DFT results

Cu2Mn3O8 [C2/m], (31-1) surface, ending in O over MnO2, from the bulk band edges
functional: r2SCAN+U
ionisation energy: 6.59 eV

gamma0-Li2ZnSiO4(021) surface, outermost layer 2 Li, subsurface 2 O, from the bulk band edges
functional: DFT (r2SCAN)
ionisation energy: 6.45 eV

monoclinic Ba2NdBiO6(100) surface [C2/m], outermost layer O, subsurface 2 Ba, from the bulk band edges
functional: hybrid DFT (HSE06)
remark: 4f levels left out
ionisation energy: 5.18 eV

orthorhombic Mg14CdZnO16(100) surface [Pmmm], outermost layer Mg8O8, subsurface Mg6CdZnO8, from the bulk band edges
functional: DFT (r2SCAN)
ionisation energy: 4.04 eV

cubic BaSrMnWO6(100) surface [F-43m], outermost layer MnWO4, subsurface O, from the bulk band edges
functional: r2SCAN+U
ionisation energy: 5.09 eV

α-SeO2(110) surface, outermost layer half a layer of O, subsurface half a layer of Se, half a layer of O, half a layer of Se, 2 O, half a layer of O and Se, from the bulk band edges
functional: r2SCAN+rVV10
ionisation energy: 8.49 eV

orthorhombic YScS3(100) surface [Pnma], outermost layer 2 S, subsurface Y, from the bulk band edges
functional: DFT (r2SCAN)
ionisation energy: 6.08 eV

monoclinic K3NdV2O8(10-1) surface [P2_1/m], outermost layer KO3, subsurface KV, from the bulk band edges
functional: DFT (r2SCAN)
remark: 4f levels left out
ionisation energy: 5.87 eV

orthorhombic LiB6C(011) surface [Amm2], outermost layer 2 C, subsurface Li, from the bulk band edges
functional: hybrid DFT (HSE06)
ionisation energy: 5.70 eV

monoclinic CuNiF4(001) surface [P2_1/c], outermost layer F, subsurface F and CuNi, from the bulk band edges
functional: r2SCAN+U
ionisation energy: 7.17 eV

tetragonal Ba2Mn2OSe2F2(101) surface [I4/mmm], outermost layer half a layer of MnO, subsurface Ba, from the bulk band edges
functional: DFT (r2SCAN)
ionisation energy: 2.84 eV

monoclinic CuGaTeSe(11-1) surface [Cc], outermost layer Te, subsurface Ga, from the bulk band edges
functional: r2SCAN+rVV10
ionisation energy: 4.82 eV